Computed values

tetragonal Bi1 Cu1 In1 Zr1 in P4/nmm, No. 129 / GGA-PBE / formation enthalpy -0.1 eV atom⁻¹
monoclinic C2 Hf1 Ta1 in Cm, No. 8 / GGA-PBEsol / formation enthalpy -0.9 eV atom⁻¹
ZrTiN2Cl2 in P2/m / PET-OMAD-S+D3(BJ) (machine-learned potential) / formation enthalpy -1.8 eV atom⁻¹
monoclinic Al1 Ga1 O3 in Cm, No. 8 / r²SCAN+D3(BJ) (remark: doubtful: it includes the strain energy of another functional's geometry) / formation enthalpy -2.8 eV atom⁻¹